{"compound": "MnHgTeO6", "space_group": "P312", "method": "r2SCAN", "magnetic moment [μB per atom]": 0.0}